DFT results

| Formula | Space group | Case | Method | Remark | Result | measured |
|---|---|---|---|---|---|---|
| La4Fe2AlGaC2 | I4/mmm | - | r2SCAN+rVV10 | - | density of electronic states g(E) within roughly 0.4 eV on either side of the Fermi level 0.727 states/eV per atom; spin polarization near the Fermi level -3.15 %; maximum spin magnetic moment on a single atom 1.948 Bohr magnetons | - |
| Ag3La2GaO6 | C2/m | - | DFT (LDA) | - | average electron effective mass 0.56 m₀ | - |
| Mg2Cd3Se2Te3 | Cm | (010)-oriented surface, thickness t = 8.9 Å | BEEF-vdW | - | EA 4.0 eV | - |
| TaSi2 (tantalum disilicide) | P3_112 | W atom occupying a Ta lattice site, substitution level 1/9 | DFT (LDA) | doubtful: it includes the strain energy of another functional's geometry | substitutional energy 0.6 eV | - |
| Au3In3Sn | R-3 | (10-11)-oriented surface, thickness t = 13.1 Å | DFT-PBEsol | - | surface energy σ 0.5 J/m^2 | - |
| rock-salt cadmium oxide | - | F atom occupying an O lattice site, substitution level 1/16 | SevenNet-l3i5 (machine-learned potential) | - | substitutional energy -1.0 eV | - |
| cinnabar (HgS) | P3221 | - | DFT-HSE06 | - | calculated maximum gap around the Fermi energy 2.223 eV; calculated HOMO-LUMO energy gap ΔE_HL 2.223 eV | band gap 2.1 eV (red HgS) |
| Ca4TiN4 | P-1 | Bi atom occupying a Ti lattice site, substitution level 1/4 | DFT (LDA) | - | net spin magnetization integrated over the cell 0.983 Bohr magnetons; maximum spin magnetic moment on a single atom 0.252 Bohr magnetons | - |
| rock-salt titanium nitride | - | La atom occupying a Ti lattice site, substitution level 1/27 | r2SCAN+SOC | - | density of electronic states g(E) within roughly 0.4 eV on either side of the Fermi level 0.395 states/eV per atom | - |
| AgBS2 | - | (100) film, about 13 Å thick (on the ordered crystal's own axes) | PBEsol+D3(BJ) | - | EA 4.3 eV | - |
| NaTePO5 | P-1 | N atom occupying an O lattice site (site 5 of 5), substitution level 1/20 | DFT-HSE06 | - | unit cell dimension a 5.798 Å; lattice parameter b 6.595 Å; unit cell dimension c 7.009 Å; average nearest-neighbor distance at the doped site 1.656 Å; relative change in volume per atom 0.658 % | - |
| SrGaAlSe4 | P4/nbm | (101)-oriented surface, thickness t = 7.2 Å | BEEF-vdW | doubtful: it includes the strain energy of another functional's geometry | surface energy σ 0.6 J/m^2 | - |
| SrRhZnIn | R3m | Au atom occupying a Rh lattice site, substitution level 1/8 | DFT-HSE06 | - | substitutional energy 0.0 eV | - |
| MgZr3N | Cmcm | neutral Zr vacancy (15-fold site), supercell size: 30 atoms | DFT-r2SCAN | - | density of electronic states g(E) within roughly 0.4 eV on either side of the Fermi level 0.652 states/eV per atom | - |
| CaZnP | C2/m | - | N12 | doubtful | average electron effective mass 1.04 m₀ | - |
| Ta2VW3 | P4/mmm | (110)-oriented surface, thickness t = 8.9 Å | HSE12s | - | density of electronic states g(E) within roughly 0.2 eV on either side of the Fermi level 0.754 states/eV per atom | - |
| Zr4MoIr3 | I4/mmm | Co atom occupying an Ir lattice site (site 2 of 2), substitution level 1/12 | r2SCAN+rVV10 | - | density of electronic states g(E) within roughly 0.4 eV on either side of the Fermi level 0.409 states/eV per atom; spin polarization near the Fermi level 10.56 %; net spin magnetization integrated over the cell 1.893 Bohr magnetons; maximum spin magnetic moment on a single atom 1.750 Bohr magnetons | - |
| Mg3ZnGa4 | P-1 | neutral Mg on the Ga site, supercell size: 32 atoms | DFT-PBEsol | - | density of electronic states g(E) within roughly 0.4 eV on either side of the Fermi level 0.363 states/eV per atom | - |
| TlBr2I | P6_3/mmc | Cl atom occupying an I lattice site, substitution level 1/8 | DFT-r2SCAN | - | unit cell dimension a 5.205 Å; unit cell dimension c 16.22 Å; avg. dopant–NN distance (2 neighbors) 2.437 Å; relative change in volume per atom -4.287 % | - |
| Al4InGa3N8 | Cm | - | DFT-PBEsol | doubtful: it relaxed to a cell whose proportions differ from the given one's by over 8% | E_form -1.0 eV/atom | - |
| TiCrAs | P-62m | (10-10)-oriented surface, thickness t = 17.0 Å | DFT-r2SCAN | doubtful | density of electronic states g(E) within roughly 0.2 eV on either side of the Fermi level 0.588 states/eV per atom; spin polarization near the Fermi level 22.83 %; maximum spin magnetic moment on a single atom 3.227 Bohr magnetons | - |
| Al2B2P3Sb | R3m | (11-20)-oriented surface, thickness t = 7.3 Å | HLE17 | - | valence band maximum below the vacuum level 6.2 eV | - |
| YTlSSe | P63mc | Br substituting for S, 1 in 8 | DFT-PBEsol | doubtful: the moment doesn't fit the electron count, so bands are partly filled on this k-mesh | net spin magnetization integrated over the cell 0.777 Bohr magnetons; maximum spin magnetic moment on a single atom 0.065 Bohr magnetons | - |
| Sc5Co | C2/m | (110) surface, 12.4 Å film | DFT-HSE06 | - | density of electronic states g(E) within roughly 0.2 eV on either side of the Fermi level 0.830 states/eV per atom | - |